formula, space group, functional, remark, result
RaAg2Au4, Pnnm, r2SCAN, -, formation energy -0.3 eV/atom
HfNbC, Pmn2_1, r2SCAN, -, shear elastic modulus 109 GPa; Young's modulus 278 GPa
FeSb3O6, Pc, r²SCAN+U+rVV10, -, largest atom-resolved magnetic moment 3.84 μ_B; magnetisation μ0M 0.00 T; min(E_non-FM) − EFM -253 meV per magnetic atom
YGe3N3, P1, r2SCAN, -, formation energy -0.5 eV/atom
LaAl4Si3, P-3m1, r2SCAN, -, mass density 3.10 g/cm³; energy above the lowest-energy combination of other phases 106 meV atom⁻¹; cohesive energy Ec 4.22 eV/atom; total DOS at the Fermi energy 0.21 per eV per atom
La5Ti4RuO18, R3, r²SCANh, -, mass density 6.11 g/cm³; energy above the lowest-energy combination of other phases 42 meV atom⁻¹
MgBeSe2, I-42d, diffusion Monte Carlo on cohesion (with LDA's fixed nodes), -, DMC atomization energy per atom 3.72 eV/atom
SmBe2ScS5, C2221, r²SCAN+rVV10, 4f levels left out, calculated lowest direct bandgap 2.38 eV
Sc4B, P-3m1, r2SCAN, the magnetic order is undecided, magnetic moment per atom 0.4 Bohr magnetons per atom
RbTlBr4, I4_1/a, r²SCAN+rVV10, -, volume 37 Å^3/atom
Ca2SnI3, P-3m1, HSE06, -, calculated energy band gap 1.1 eV
In4Sb3As, P-43m, r²SCAN+rVV10, -, mass density 5.66 g/cm³; energy above the lowest-energy combination of other phases 15 meV atom⁻¹; cohesive energy Ec 2.98 eV/atom; total DOS at the Fermi energy 0.00 per eV per atom
Ti2Ag, P-3m1, r2SCAN, the magnetic order is undecided, magnetic moment per atom 0.0 Bohr magnetons per atom
kotulskite (PdTe), P63/mmc, r2SCAN, -, Pd d-band centre (occupied states only) -3.26 eV
NaSrGeRuO6, P4/nmm, r2SCAN, -, magnetic moment per atom 0.0 Bohr magnetons per atom
MnVO4, Imma, r²SCAN+U, -, current spin polarization along the optimal direction 0.00 %; maximum altermagnetic spin splitting 0.00 eV; average altermagnetic (AM) splitting of opposite-spin bands 0.000 eV; energy gain of the most stable altermagnetic configuration over the lowest non-altermagnetic one -0.7 meV per magnetic atom